DFT-r2SCAN predicts that the (010) surface of Pb4SnSe2Te3 (space group Cm, #8) (slab thickness = 4.4 Å) has an EA of 3.38 eV.
WC predicts that the (001) surface of CaBi2O4 (space group C2/m, #12) (slab thickness = 6.1 Å) has an EA of 3.21 eV.